First-principles data

[HSE06 on r²SCAN geometries] low-density amorphous InGaZnO₄ (4.75 g/cm³), In atom (bonded to 5 O; to 6 O without the defect; 3.20 Å from the defect) at an O vacancy holding two H (charge 0; as two H on metals; the missing O was bonded to 2 In and 1 Zn; nearest metals In at 2.1 Å, In at 2.5 Å, Zn at 2.5 Å, Zn at 2.6 Å and Zn at 3.7 Å) (remark: such values missed their lab check, which had only other elements; a learned potential made the glass): ¹¹⁵In quadrupolar coupling constant C_Q = 114 MHz